Computed values

DFT-r2SCAN run on HoCoSi2 (Cmcm) finished: percent change in lattice parameter a per 1% change in volume = 0.44, relative change in lattice constant b (%) for a volume expansion of 1% = 0.25, percent change in lattice parameter c per 1% change in volume = 0.31